{"compound": "monoclinic HfO2", "space_group": "P21/c", "system": "interstitial Ir, charge +2, spin 1/2, about Ci symmetry, nucleus: Hf with 7 O at 2.02 to 2.29 Å, 4.73 Å from the atom with the most spin, mean of 2 alike", "method": "r²SCAN on HSE06 geometries", "remark": "hardly checked against measurements for such a metal; the isotropic part lacks core polarization", "isotropic component of the ¹⁷⁷Hf hyperfine tensor [MHz]": 8.57, "¹⁷⁷Hf anisotropic hyperfine parameter b (A∥ = a + 2b) [MHz]": 1.49}